First-principles data

| Formula | Symmetry | Functional | Formation enthalpy [eV per atom] | observed |
|---|---|---|---|---|
| brannerite-type MnV2O6 | C2/m | r2SCAN+U | -2.33 | formation enthalpy -2.303 eV/atom (powder, 298.15 K, from the elements, solution calorimetry) |
| monoclinic Ca₂CrVO₆ | #14 | r2SCANh | -2.93 | - |
| triclinic CsRbAgTaTe₄ | #2 | r2SCAN+rVV10 | -0.74 | - |
| orthorhombic ThPo₂Te₃ | #63 | r2SCAN+D4 | -0.68 | - |
| orthorhombic LiSrBi | #62 | optB88-vdW | -0.93 | - |
| hexagonal HgMo₃Se₆ | #187 | r2SCAN+rVV10 | -0.67 | - |
| α-Zn₃(PO₄)₂ | - | r2SCAN meta-GGA | -2.10 | Zn3(PO4)2 (phase not stated): formation enthalpy -2892 kJ/mol (298 K) |
| monoclinic AgZnGeTe₃ | #14 | r2SCAN meta-GGA | -0.22 | - |
| monoclinic ZnGeAsP | #9 | r2SCAN meta-GGA | -0.26 | - |
| orthorhombic CuGe₂Si₄As₃ | #44 | HSE06 hybrid DFT | -0.05 | - |
| orthorhombic KInI₂ | #62 | HSE06+D3 | -1.02 | - |
| cubic Ca₄TlPb₃ | #229 | r2SCAN meta-GGA | -0.62 | - |
| tetragonal BeP₂N₄ | #122 | r2SCAN meta-GGA | -0.72 | - |
| orthorhombic BaNbO₂N | #26 | r2SCAN meta-GGA | -2.55 | - |
| tetragonal Fe₂NiPd | #123 | r2SCAN meta-GGA | -0.09 | - |
| trigonal ordered Mg₃As₁.₅P₀.₅ | #164 | r2SCAN+rVV10 | -0.76 | - |
| cubic LiBiTe₂ | #227 | r2SCAN+rVV10 | -0.60 | - |
| hexagonal ScBe₂ | #191 | r2SCAN meta-GGA | -0.05 | - |
| orthorhombic BaRe₂O₆ | #55 | r2SCAN meta-GGA | -2.10 | - |
| orthorhombic Cs₃RbHf₂O₆ | #40 | r2SCAN meta-GGA | -2.69 | - |
| rhombohedral ScTi₂B₄N | #160 | r2SCAN meta-GGA | -1.29 | - |
| trigonal CaAlGeCl₇ | #143 | r2SCAN+rVV10 | -1.83 | - |
| orthorhombic K₃NaMg₂Ge₂O₈ | #29 | r2SCAN+rVV10 | -2.24 | - |
| monoclinic K₂CdSnTeSeS₂ | #8 | r2SCANh | -0.96 | - |